Formula  Symmetry  Case  Method  Remark  Result
V_N–2F complex near the interface of Si₃N₄ on the polar GaN faces  -  1.4 Å into amorphous Si₃N₄ from interface 2 (N face, (0001̄), of GaN)  HSE06 hybrid DFT  one site in one model; the glass itself may hold the carrier; this method missed its lab check  +2/+1 CTL relative to the GaN VBM 0.59 eV
amorphous Ga-Zn-O with Ga:Zn = 1:1  -  Ga atom (bonded to 4 O; 3.94 Å from the defect) at an O vacancy (charge 0; the missing O was bonded to 2 Ga and 1 Zn; nearest metals Ga at 1.6 Å, Zn at 1.7 Å, Ga at 2.8 Å, Zn at 3.0 Å and Ga at 3.2 Å)  LAK on r2SCAN geometries  such values missed their lab check; a learned potential made the glass  ⁷¹Ga C_Q 4.1 MHz
amorphous oxide with a metal composition of In:Ga:Zn = 1:1:2  -  In atom (bonded to 5 O; to 6 O without the defect; 2.62 Å from the defect) at two interstitial H from a split H2 (charge 0; as one H on metal and a hydroxyl; the metals nearest to either H are Zn at 1.6 Å, Zn at 2.5 Å, In at 2.6 Å, In at 2.6 Å and In at 2.8 Å)  HSE06 on r2SCAN geometries  such values missed their lab check, which had only other elements; a learned potential made the glass  C_Q(¹¹⁵In) -185 MHz
amorphous In-Zn-O with In:Zn = 1:2  -  O atom (neighbours Zn at 1.89 Å (which has 4 O), Zn at 1.90 Å (4 O), In at 2.19 Å (5 O); 3.12 Å from the defect) at an O vacancy (charge 0; the missing O was bonded to 2 In and 2 Zn; nearest metals Zn at 1.5 Å, Zn at 1.6 Å, In at 2.3 Å, In at 2.6 Å and Zn at 2.9 Å)  r2SCAN meta-GGA  not checked against measurements; a learned potential made the glass; with the core hole its sign may differ  O 1s binding energy shift in the initial-state approximation, relative to the O mean in the pristine film 0.07 eV; O 1s binding energy shift in the initial-state approximation, relative to the same atom without the defect -0.34 eV
Rh(hfac)(CO)2 adsorbed on Rh(211) precovered with 1.1 hfac per nm²  -  1.78 nm² cell, hfac: hexafluoroacetylacetonate  r2SCAN+rVV10//rev-vdW-DF2  the same calculation in rev-vdW-DF2 missed its lab check on clean surfaces; the slab's lower magnetic state isn't used; it binds differently on the clean surface  coverage-induced change in adsorption energy from the clean surface (positive if weaker) 0.33 eV
cubic Y2O3  Ia-3  N on O's site next to a vacancy of Y, charge 0, spin 1, on the Y site with 6 O at a mean 2.28 Å, about C1 symmetry  HSE06 hybrid DFT  such values missed their lab check; not corrected for spin contamination  electron spin dipole-dipole part of the fine-structure parameter D 37698 MHz; absolute value of the rhombic ZFS parameter E (spin-spin part) 211 MHz
amorphous oxide with a metal composition of In:Ga:Zn = 2:3:1  -  Ga atom (bonded to 4 O; 2.55 Å from the defect) at interstitial H (charge -1; as a hydroxyl; nearest metals Zn at 2.3 Å, Zn at 2.4 Å, Ga at 2.5 Å, Ga at 2.6 Å and Zn at 2.7 Å)  r2SCAN meta-GGA  not checked against measurements; a learned potential made the glass; metals trap two of the electrons, and in HSE06 such forms are almost never as stable as charge +1; without the cell's charged background, about 0.2 eV higher per unit of positive charge; with the core hole its sign may differ  Ga 1s binding energy shift in the initial-state approximation, relative to the Ga mean in the pristine film -0.14 eV; Ga 1s binding energy shift in the initial-state approximation, relative to the same atom without the defect -0.03 eV
a shorted capacitor of tetragonal (P4mm) PbTiO3 (001) between Pt(001) electrodes  -  17 cation planes thick, ending in TiO2, fcc Pt strained to fit the film, abrupt single-domain model, with Al in place of all the outermost cations at its top interface, polarized toward the top interface, at the interface that the polarization points away from  r2SCAN+rVV10  not checked against measurements  number of contacts from film O to electrode Pt, normalized by interface area 13.3 per nm²; shortest O(film)–Pt(electrode) distance 2.08 Å; average length of interfacial contacts between O atoms of the film and Pt atoms of the electrode 2.08 Å; number of contacts from film Ti to electrode Pt, normalized by interface area 26.6 per nm²; shortest Ti(film)–Pt(electrode) distance 3.02 Å; average length of interfacial contacts between Ti atoms of the film and Pt atoms of the electrode 3.02 Å
Si(100)-2×1 slab with one OH on every dimer atom on one side of the row and one H on every dimer atom on the other  -  reaction O-H* + Zr(NMe2)4 → O-Zr(NMe2)3* + HNMe2 (first ligand exchange), in-plane supercell area of 1.18 nm²  HSE06-D3(BJ)//r2SCAN+rVV10  r2SCAN+rVV10 missed its lab check on barriers; no saddle was found; other bonds change too; the barrier from the intact adsorbed state is unknown  maximum rise in energy from any state to a later one on the full reaction and desorption profile 1.17 eV
HfO₂  Pca2₁  La-Ta pair (La_Hf–Ta_Hf), charge +1, spin 1/2, about C1 symmetry, nucleus: Hf with 7 O at 2.00 to 2.32 Å, 2.08 Å from the atom with the most spin  HSE06 hybrid DFT  a lower, rearranged state exists; the electron may be partly the host's own; the isotropic part lacks core polarization  ¹⁷⁷Hf isotropic hyperfine parameter a_iso -24.5 MHz; ¹⁷⁷Hf dipolar HFC A_dip (A∥ = A_iso + 2A_dip) -1.05 MHz
bilayer of BiTeCl (Te-Bi-Cl from the bottom) with its upper layer shifted 1/6 of the cell's long diagonal from AbC CaB stacking  -  stacking written bottom to top (capitals = anions), AbC AbC at 1/3  r2SCAN+rVV10  not checked against measurements  relative energy with respect to AbC AbC stacking 58.23 meV per unit cell; interlayer distance between facing atomic planes 3.560 Å; electrostatic potential offset between vacuum plateaus (top minus bottom) -1951.8 mV
wurtzite BeO  -  B atom occupying a Be lattice site, net magnetization 0 μB (q = -3), 1 μB (q = -4), metastable geometry for q = -4  DD-r2SCAN  the same atoms are lower as another defect; an unsure charge correction; one vibration describes it poorly; such barriers missed their lab check, and real ones can be far lower  height of the crossing point above the initial-state minimum in the configuration coordinate diagram, electron capture at q = -3 0.06 eV; ΔEb for e⁻ capture (Marcus), initial charge state -3 0.07 eV